Task: estimate the r²SCAN molecular dynamics result for one impact of a neutral 4 eV Xe atom on bare Pt(111) surface (incident axis tilted 45° from the surface normal, two top-layer Pt atoms 1.71 and 0.47 Å off axis, slab T = 0 K, at the time step of largest force on the projectile) (remark: one trajectory, not a mean).
Answer: instantaneous force on the projectile 5.9 eV/Å, d(projectile–nearest Pt) 2.33 Å, signed depth of the projectile from the uppermost host atom (positive downward) -2.12 Å and Ek(projectile) 2.31 eV

Q: What does r²SCAN molecular dynamics give for one impact of a neutral 50 eV Ar atom on Si(100)-(2×1), with one F on each dimer atom (incident along the normal, on a line that passes 1.31 Å from Si 2.5 Å below the top and 0.63 Å from Si 3.9 Å below the top, slab at 0 K, at the moment of the greatest force on the projectile) (remark: one trajectory, not a mean)?
A: The instantaneous force on the projectile is 51.1 eV/Å, the d(projectile–nearest Si) is 1.44 Å, the signed depth of the projectile from the uppermost host atom (positive downward) is 2.67 Å and the Ek(projectile) is 13.98 eV.